compound; space group; functional; energy of formation [eV per atom]; measured
Co3O4; Fd-3m; r2SCAN+rVV10; -1.41; formation enthalpy = -216.3 kcal/mol (spinel, 298 K)